Calculated properties

| Crystal | Space group | System | Functional | Remark | Calculated bandgap [eV] | experimental value |
|---|---|---|---|---|---|---|
| TaMo4 | I4/m, tetragonal | +1.2% biaxial strain parallel to (001) | DFT-HSE06 | - | 0.00 | - |
| NiCu2Sn | Amm2, orthorhombic | same cell size and shape as AgCu2Sn | DFT-PBEsol | - | 0.00 | - |
| alpha-B | R-3m, rhombohedral | under an applied pressure of 5 GPa | DFT-r2SCAN | - | 1.53 | B (β-B, R-3m) at ambient pressure: band gap 1.5 eV |
| HfTi2S2Se4 | P3m1, trigonal | - | rVV10 | - | 0.00 | - |
| Li2TeIBr5 | Cm | -2% uniaxial strain along [100] | HSE06+D3 | - | 2.83 | - |
| Ni3Ag | Pmm2 | - | HISS | doubtful: the cell isn't fully relaxed | 0.00 | - |
| Zr3Nb3N4 | R32, rhombohedral | same cell size and shape as Zr3Mo3N4 | DFT-HSE06 | - | 0.00 | - |
| ordered RbCl0.5Br0.5 | P4/mmm, tetragonal | same cell size and shape as Cs2ClBr | r2SCANh | - | 5.38 | - |
| TiMoN2 | Amm2, orthorhombic | same cell size and shape as WMoN2 | HISS | - | 0.00 | - |
| Na2LaO6I | R-3, rhombohedral | +2% biaxial strain parallel to (11-20) | r2SCAN+rVV10 | - | 3.24 | - |
| BaSrB2Se5 | P1, triclinic | - | DFT-HSE06 | - | 2.93 | - |
| W2CuPt | P4/mmm | - | SOGGA | - | 0.00 | - |